First-principles data

Q: What does DFT-PBE give for B1 hafnium nitride?
A: The density of states within about 0.2 eV of the Fermi level is 0.314 states/eV per atom and the mean Fermi velocity is 10.63 10⁵ m/s.

Q: What does PBE+D3(BJ) give for ordered TaSe<sub>1.5</sub>S<sub>0.5</sub> (P3m1)?
A: The lattice constant a is 3.409 Å, the lattice constant c is 12.13 Å, the density is 8.579 g/cm³, the mean distance to the nearest neighbour is 2.553 Å and the mean distance from Se to its 3 nearest neighbours is 2.593 Å.

Task: estimate the DFT-PBE result for Zr<sub>4</sub>C<sub>3</sub>N (Pm-3m) (remark: doubtful: it includes the strain energy of another functional's geometry).
Answer: energy of mixing from ZrN and ZrC in the Fm-3m structure -39.80 meV/atom

Q: What does r²SCAN+SOC give for a Ga<sub>3</sub>PBi<sub>2</sub>(100) slab (Imm2) (d<sub>slab</sub> = 8.5 Å)?
A: The electron affinity is 3.77 eV.

Q: What does DFT-PBEsol give for a vanadium dioxide(001) slab (Pnma) (d<sub>slab</sub> = 4.2 Å)?
A: The work function is 4.53 eV.
Experiment gives VO2 (P21/c) a work function of 4.81 eV.

Task: estimate the DFT-PBEsol result for an ordered Hf<sub>0.5</sub>Zr<sub>0.5</sub>Se<sub>2</sub>(100) slab (I-4m2) (d<sub>slab</sub> = 5.3 Å).
Answer: electron affinity 5.04 eV

Task: estimate the PET-OMat-S+D3(BJ) (machine-learned potential) result for In<sub>3</sub>P<sub>2</sub>Sb (P3m1).
Answer: formation energy -0.09 eV/atom

Q: What does PBEsol+D3(BJ) give for a two-dimensional structure of BiSbSe<sub>2</sub>Te (P2/m) (1-layer)?
A: The ionization energy is 5.66 eV.